Computed values

Crystal & Space group & System & Method & Remark & Result & experimental value \\
\hline
2H-AlP & - & at 6 GPa & r²SCAN & - & softest optical mode frequency at q = 0 (negative if unstable) 101.3 1/cm; average lattice thermal conductivity at 300 K 98.19 W/(m·K); in-plane (⊥ c) lattice thermal conductivity at 300 K 98.42 W/(m·K); c-axis component of the lattice thermal conductivity tensor at 300 K 97.73 W/(m·K); orientation-averaged phonon thermal conductivity at 300 K for isotopically pure material 98.19 W/(m·K) & AlP (F-43m) at ambient pressure: thermal conductivity = 0.9 W/(cm K) (300 K); AlP (sphalerite, F-43m) at ambient pressure: thermal conductivity = 92 W/(m K) (300 K); AlP (zincblende, F-43m) at ambient pressure: thermal conductivity = 0.9 W/(cm K) \\
SrPd$_5$ & P6/mmm & - & PET-OMAD-S (machine-learned potential) & - & elastic constant C$_{44}$ 58.87 GPa; ν$_{VRH}$ 0.311; polycrystalline longitudinal elastic wave velocity v$_l$ 4.570 km s⁻¹; speed of sound (shear waves, polycrystal) 2.393 km s⁻¹; θ$_D$ from elastic constants 303.7 K & - \\
Na$_2$Al$_2$S$_3$Te & C2 & - & PBEsol & - & computed direct gap E$_g$,dir 3.040 eV & - \\
Bi$_2$In$_2$STe$_5$ & R3m & - & optB88-vdW & doubtful: it includes the strain energy of another functional's geometry & formation energy -0.26 eV per atom & - \\
GaAl2BP4 & R3m & +2.4% biaxial strain in the (0001) plane, other dimensions held & MVS & - & computed direct gap E$_g$,dir 1.210 eV & - \\
Sb$_4$S$_3$SeTe$_2$ & R3m & - & r2SCAN+D3(BJ)-ATM & - & cell volume per atom 27.5 Å^3/atom & - \\
Li$_3$In & Fm$\bar{3}$m & at 3 GPa & HSEsol & without LO-TO splitting & highest-frequency Γ mode without LO–TO splitting 401 1/cm & - \\
Zr$_2$TiZn & P4$_2$/mmc & - & PBEsol & - & compression modulus 108 GPa & - \\
HgGa$_4$P$_4$Se & R3m & +1.5% biaxial strain in the (0001) plane, other dimensions held & r²SCAN & without LO-TO splitting & highest-frequency Γ mode without LO–TO splitting 369 1/cm & - \\
La$_2$PdIrIn$_4$ & Amm2 & - & HSE06 & - & softest optical mode frequency at q = 0 (negative if unstable) 69.89 1/cm & - \\
Mo$_6$CuAl & Pm$\bar{3}$ & - & PBEsol+DMFT & - & computed electronic band gap 0.00 eV & - \\
CsScCdF6 & P312 & - & r²SCAN & doubtful & harmonic average of the effective mass of holes over crystal directions 6.806 m₀ & - \\